Calculated properties

r²SCAN+rVV10 predicts that orthorhombic TiSi(210)/rhombohedral Al2O3(01-12) (remark: this method failed a lab check: work of separation) has an ideal work of separation (W_sep) of 1.37 J/m².

r²SCAN+rVV10 gives Pnnm PtO2(110) on Fm-3m CsH(100) an ideal work of separation (W_sep) of 0.87 J/m², a shortest nearest-neighbour distance across the interface of 3.03 Å and an interface dipole of 3.51 eV.

r²SCAN+rVV10 predicts that cubic CuAu3(110)/cubic YNiBi(110) (remark: this method failed a lab check: work of separation) has an ideal work of separation (W_sep) of 2.19 J/m².

r²SCAN+rVV10 gives the interface between Pb(001) and C(0001) (graphite type) (remark: this method failed its lab check) a separation work of 0.33 J/m², an adhesion work (no more than twice the surface energy of the metal) of 0.33 J/m² and a Young contact angle θ_Y of 107 °. Experimentally, Pb on C (graphite) has a work of adhesion of 0.075 J/m² (liquid metal, contact angle).

r²SCAN+rVV10 gives the interface between Li(110) and tungsten carbide-type MoC(10−10) a separation work of 2.70 J/m², an adhesion work (no more than twice the surface energy of the metal) of 1.10 J/m², a Young contact angle θ_Y of 0 ° and an interfacial separation of 1.63 Å.

r²SCAN+rVV10 gives tetragonal Nb5Te4(100)/monoclinic As2Te3(001) (remark: this method failed a lab check: work of separation) an ideal work of separation (W_sep) of 0.27 J/m².

r²SCAN+rVV10 predicts that cubic BP(110)/hexagonal AcCl3(11-20) has an ideal work of separation (W_sep) of 0.27 J/m², a shortest nearest-neighbour distance across the interface of 1.94 Å and an interface dipole of 0.37 eV.

r²SCAN+rVV10 predicts that trigonal Sb2Te(0001)/tetragonal FeGa3(111) (remark: this method failed a lab check: work of separation) has an ideal work of separation (W_sep) of 1.38 J/m².

r²SCAN+rVV10 predicts that hexagonal NiSb(10-10)/cubic ScAuSn(110) (remark: this method failed a lab check: work of separation) has an ideal work of separation (W_sep) of 1.55 J/m².

r²SCAN+rVV10 predicts that tetragonal AgAlTe2(110)/tetragonal AgGaTe2(110) has an ideal work of adhesion of 0.84 J/m², a smallest atom-to-atom distance between the two slabs of 2.62 Å and an interface dipole of 0.03 eV.

r²SCAN+rVV10 predicts that tetragonal CuInSe2(103)/tetragonal AgAlSe2(103), lattice match 2 has an ideal work of adhesion of 1.41 J/m², a smallest atom-to-atom distance between the two slabs of 2.41 Å and an interface dipole of -0.59 eV.

r²SCAN+rVV10 predicts that cubic Tl2PtCl6(100)/HfO2(001) (Pbca) has an ideal work of separation (W_sep) of 0.28 J/m², a shortest nearest-neighbour distance across the interface of 2.67 Å and an interface dipole of -0.88 eV.